{"formula": "tetragonal DyAgSe2", "sg": "#109", "xc": "derived from a search for surface states (r²SCAN)", "remark": "a learned potential puts a cut that couldn't be used 0.10 J/m² lower; the crystal distorts in a learned potential; 4f levels left out", "surface band gap as a percentage of the bulk gap at the semi-local level [%]": 88}
{"formula": "rhombohedral Ba12PtAu6", "sg": "#148", "xc": "r²SCAN", "shear elastic modulus [GPa]": 7, "Young's modulus E [GPa]": 20}
{"formula": "Li3Nb6O11", "sg": "P-3m1", "xc": "r²SCAN", "calculated density [g cm⁻³]": 5.38, "energy relative to competing phases [meV per atom]": 121, "atomization energy per atom [eV per atom]": 6.24, "density of states at the Fermi level [per eV per atom]": 0.04}
{"formula": "tetragonal Ag2HgGeTe4", "sg": "#82", "case": "neutral tellurium vacancy (VTe), Te-rich", "xc": "r²SCAN", "defect formation energy [eV]": 1.33}
{"formula": "tetragonal NbSiO4", "sg": "#88", "xc": "r²SCAN", "bulk modulus B0 [GPa]": 275}
{"formula": "brownmillerite-type Ca2MnAlO5", "case": "neutral oxygen vacancy (VO)", "xc": "r²SCAN", "change in total cell magnetization due to one vacancy [μ_B]": 2}
{"formula": "orthorhombic RbAu3Ga2", "sg": "#62", "xc": "r²SCAN", "net magnetic moment μ [Bohr magnetons per atom]": 0.00}
{"formula": "monoclinic tricalcium divanadate", "sg": "#12", "xc": "HSE", "theoretical smallest valence-to-conduction band separation at the same k-point [eV]": 5.33, "calculated density [g cm⁻³]": 3.41, "energy relative to competing phases [meV per atom]": 10, "lab value": "Ca3V2O8 (II, trigonal, R3c): density 3.172 g/cm³; Ca3V2O8 (R3c): optical gap 3.5 eV (fundamental absorption boundary, optical absorption)"}